First-principles data

According to B2GP-PLYP-D3(BJ)//ωB97X-D3(BJ), the gas-phase ion-pair dissociation e⁻ + IrCl2Br → IrClBr⁺ + Cl⁻ + e⁻ (remark: not checked against measurements; a ground state's spin is unsure) has a reaction threshold energy from thermochemistry at 0 K of 8.76 eV.

At the r²SCAN level, complex of one oxygen vacancy and 2 hydrogen atoms near the a-Al2O3/a-InGaZnO4 interface (at a depth of 6.6 Å in amorphous InGaZnO4 from interface 2) (remark: one site in one model; a lower structure may be missing; includes a wider rearrangement of the stack; not checked against measurements) shows an E_bind(2 H) referenced to free atoms, positive for binding, q = +2 for both initial and final states of 5.59 eV.